Calculated properties

Formula & Case & Functional & Remark & Result \\
\hline
bare (0001) face of low quartz (SiO2) terminated by siloxane groups & reaction H2S → SH* + H* (dissociative adsorption), simulation cell of area 1.44 nm² & RPBE//r2SCAN+rVV10 & not checked against measurements & adsorption energy before reaction (negative if bound) 0.07 eV \\
clean Si(001)-(2×1) surface & reaction In(CH3)3(g) → In(CH3)2* + CH3* (dissociative adsorption; the two halves go to the two atoms of one dimer) at whichever two nearby dimer atoms give the lowest path (bare Si and bare Si), simulation cell of area 2.36 nm² & r2SCAN+rVV10 & not checked against measurements & adsorption energy before reaction (negative if bound) -0.72 eV; reaction energy (from the separated reactants to the product) -3.16 eV; reaction energy (from the separated reactants to the product, at the best site found) -3.32 eV \\
H-covered Si(001)-2×1 & reaction Ge2H6(g) + H* → GeH3* + GeH4(g) (exchange with a surface group; the molecule's Ge atom gives one of its own H atoms to the leaving group, and takes the surface's) at a surface Ge atom next to Ge, 2.36 nm² cell & RPBE//r2SCAN+rVV10 & not checked against measurements & adsorption energy before reaction (negative if bound) 0.39 eV; reaction energy (from the separated reactants to the separated products) -0.09 eV; reaction energy (from the separated reactants to the adsorbed products, before desorption) 0.10 eV; desorption energy of the gaseous product -0.19 eV \\
clean Ge(001)-2×1 & reaction AsH2C(CH3)3(g) → AsHC(CH3)3* + H* (dissociative adsorption) at neighbouring atoms of two dimers in one row (bare Ge and bare Ge), 2.56 nm² cell & RPBE//r2SCAN+rVV10 & not checked against measurements & adsorption energy before reaction (negative if bound) -0.25 eV; reaction energy (from the separated reactants to the product) -0.38 eV \\